According to r2SCAN, CrMnCo4 (C2/m) has a mean Bader basin volume V_Bader of Cr of 10.5 Å3, a mean Bader basin volume V_Bader of Mn of 11.0 Å3 and a mean Bader basin volume V_Bader of Co of 12.1 Å3.

According to r2SCAN, Y4ScCu5 (P4/mmm) has a mean Bader basin volume V_Bader of Y of 16.7 Å3, a mean Bader basin volume V_Bader of Sc of 12.0 Å3 and a mean Bader basin volume V_Bader of Cu of 24.2 Å3.

At the r²SCAN+rVV10 level, Cs2 P3 (Fddd) shows a mean Bader basin volume V_Bader of Cs of 39.7 Å3 and a mean Bader basin volume V_Bader of P of 30.9 Å3.

According to r²SCAN+rVV10, Cl8 K2 Sn3 (C2/m) has a mean Bader basin volume V_Bader of K of 21.9 Å3, a mean Bader basin volume V_Bader of Sn of 22.2 Å3 and a mean Bader basin volume V_Bader of Cl of 34.6 Å3.

At the r2SCAN level, Ga1 Ge1 Rh2 Y1 (I4mm) shows a mean Bader basin volume V_Bader of Y of 15.7 Å3, a mean Bader basin volume V_Bader of Rh of 19.6 Å3, a mean Bader basin volume V_Bader of Ga of 15.4 Å3 and a mean Bader basin volume V_Bader of Ge of 17.3 Å3.

At the r2SCAN level, Hf3 Zr4 (P6₃/m) shows a mean Bader basin volume V_Bader of Hf of 24.5 Å3 and a mean Bader basin volume V_Bader of Zr of 21.9 Å3.

At the r2SCAN level, Ga1 Ni2 Sb1 Ti2 (I4̄2d) shows a mean Bader basin volume V_Bader of Ti of 10.8 Å3, a mean Bader basin volume V_Bader of Ni of 16.4 Å3, a mean Bader basin volume V_Bader of Ga of 17.8 Å3 and a mean Bader basin volume V_Bader of Sb of 24.1 Å3.

According to r2SCAN, Ti3NSe (Cmcm) has a mean Bader basin volume V_Bader of Ti of 10.9 Å3, a mean Bader basin volume V_Bader of N of 11.9 Å3 and a mean Bader basin volume V_Bader of Se of 22.4 Å3.

According to r2SCAN, Ti2NbNi (P4/mmm) has a mean Bader basin volume V_Bader of Ti of 11.3 Å3, a mean Bader basin volume V_Bader of Nb of 20.8 Å3 and a mean Bader basin volume V_Bader of Ni of 18.0 Å3.

According to r2SCAN, CsLiGd2O4 (Cmcm) has a mean Bader basin volume V_Bader of Cs of 29.7 Å3, a mean Bader basin volume V_Bader of Li of 2.9 Å3, a mean Bader basin volume V_Bader of Gd of 15.4 Å3 and a mean Bader basin volume V_Bader of O of 15.7 Å3.

According to r2SCAN, Al10 La1 Mn2 (Cmcm) has a mean Bader basin volume V_Bader of La of 21.6 Å3, a mean Bader basin volume V_Bader of Mn of 19.8 Å3 and a mean Bader basin volume V_Bader of Al of 15.6 Å3.

At the r2SCAN level, Fe4 P3 (C2/m) shows a mean Bader basin volume V_Bader of Fe of 9.7 Å3 and a mean Bader basin volume V_Bader of P of 14.3 Å3.

According to r²SCAN+U, NbVMoO6 (C2/c) has a mean Bader basin volume V_Bader of Nb of 8.9 Å3, a mean Bader basin volume V_Bader of V of 7.7 Å3, a mean Bader basin volume V_Bader of Mo of 10.8 Å3 and a mean Bader basin volume V_Bader of O of 12.0 Å3.

According to r²SCAN+U, Ni1 O6 Sr2 Ti1 (Fm3̄m) has a mean Bader basin volume V_Bader of Sr of 14.8 Å3, a mean Bader basin volume V_Bader of Ni of 6.5 Å3, a mean Bader basin volume V_Bader of Ti of 6.7 Å3 and a mean Bader basin volume V_Bader of O of 11.5 Å3.

According to r2SCAN, Au3 Cu2 V1 (P4/mmm) has a mean Bader basin volume V_Bader of V of 11.0 Å3, a mean Bader basin volume V_Bader of Cu of 11.0 Å3 and a mean Bader basin volume V_Bader of Au of 19.1 Å3.

At the r2SCAN level, Ba4MgGa3 (Pmm2) shows a mean Bader basin volume V_Bader of Ba of 35.7 Å3, a mean Bader basin volume V_Bader of Mg of 26.4 Å3 and a mean Bader basin volume V_Bader of Ga of 42.7 Å3.

According to r2SCAN, Co2 Ni9 Pd1 (P4/mmm) has a mean Bader basin volume V_Bader of Co of 10.4 Å3, a mean Bader basin volume V_Bader of Ni of 10.7 Å3 and a mean Bader basin volume V_Bader of Pd of 14.6 Å3.

According to r²SCAN+rVV10, S3 Sr2 Yb1 (P3̄m1) has a mean Bader basin volume V_Bader of Sr of 18.4 Å3, a mean Bader basin volume V_Bader of Yb of 16.3 Å3 and a mean Bader basin volume V_Bader of S of 32.5 Å3.

At the r2SCAN level, MgTiPt4Zn2 (P4/mmm) shows a mean Bader basin volume V_Bader of Mg of 4.9 Å3, a mean Bader basin volume V_Bader of Ti of 8.9 Å3, a mean Bader basin volume V_Bader of Pt of 20.8 Å3 and a mean Bader basin volume V_Bader of Zn of 10.8 Å3.

At the r2SCAN level, F8 Li3 Na3 Zn1 (R3̄m) shows a mean Bader basin volume V_Bader of Na of 7.6 Å3, a mean Bader basin volume V_Bader of Li of 3.1 Å3, a mean Bader basin volume V_Bader of Zn of 8.2 Å3 and a mean Bader basin volume V_Bader of F of 15.2 Å3.

At the r2SCAN level, La1 Pd1 Sn3 (Cmmm) shows a mean Bader basin volume V_Bader of La of 24.6 Å3, a mean Bader basin volume V_Bader of Pd of 22.5 Å3 and a mean Bader basin volume V_Bader of Sn of 27.6 Å3.

At the r²SCAN+rVV10 level, Zr2TiTe4 (C2/m) shows a mean Bader basin volume V_Bader of Zr of 15.9 Å3, a mean Bader basin volume V_Bader of Ti of 12.3 Å3 and a mean Bader basin volume V_Bader of Te of 35.1 Å3.

At the r²SCAN+rVV10 level, Ba5 In1 Te6 (C2/m) shows a mean Bader basin volume V_Bader of Ba of 29.6 Å3, a mean Bader basin volume V_Bader of In of 27.1 Å3 and a mean Bader basin volume V_Bader of Te of 53.4 Å3.

At the r2SCAN level, Rh3Pd2 (R-3m) shows a mean Bader basin volume V_Bader of Rh of 13.9 Å3 and a mean Bader basin volume V_Bader of Pd of 14.6 Å3.

At the r²SCAN+rVV10 level, C₁₇H₁₁Cl₂N₃O (P1̄) shows a mean Bader basin volume V_Bader of C of 10.3 Å3, a mean Bader basin volume V_Bader of H of 6.2 Å3, a mean Bader basin volume V_Bader of O of 17.1 Å3, a mean Bader basin volume V_Bader of N of 14.3 Å3 and a mean Bader basin volume V_Bader of Cl of 30.2 Å3.

According to r2SCAN, Ag3 Hf1 Sc3 Se8 (R3̄m) has a mean Bader basin volume V_Bader of Ag of 19.6 Å3, a mean Bader basin volume V_Bader of Sc of 10.8 Å3, a mean Bader basin volume V_Bader of Hf of 13.2 Å3 and a mean Bader basin volume V_Bader of Se of 30.5 Å3.

At the r2SCAN level, Cu6 Ga1 Y12 (Im3̄) shows a mean Bader basin volume V_Bader of Y of 20.8 Å3, a mean Bader basin volume V_Bader of Cu of 27.8 Å3 and a mean Bader basin volume V_Bader of Ga of 44.9 Å3.

According to r2SCAN, Se2 Si2 Zr5 (Cmce) has a mean Bader basin volume V_Bader of Zr of 15.6 Å3, a mean Bader basin volume V_Bader of Si of 21.4 Å3 and a mean Bader basin volume V_Bader of Se of 25.6 Å3.

At the r2SCAN level, CmBN2 (R-3c) shows an average Bader volume of Cm of 16.9 Å3, a mean Bader basin volume V_Bader of B of 2.0 Å3 and a mean Bader basin volume V_Bader of N of 14.4 Å3.

At the r2SCAN level, As3 Ge2 Zn1 (Cc) shows a mean Bader basin volume V_Bader of Zn of 16.4 Å3, a mean Bader basin volume V_Bader of Ge of 20.6 Å3 and a mean Bader basin volume V_Bader of As of 27.7 Å3.

According to r2SCAN, Rh2 Sc5 (C2/c) has a mean Bader basin volume V_Bader of Sc of 14.7 Å3 and a mean Bader basin volume V_Bader of Rh of 37.0 Å3.

At the r2SCAN level, Ba1 Ga2 Ge1 Mn1 (P4/mmm) shows a mean Bader basin volume V_Bader of Ba of 26.1 Å3, a mean Bader basin volume V_Bader of Mn of 13.6 Å3, a mean Bader basin volume V_Bader of Ga of 22.5 Å3 and a mean Bader basin volume V_Bader of Ge of 25.8 Å3.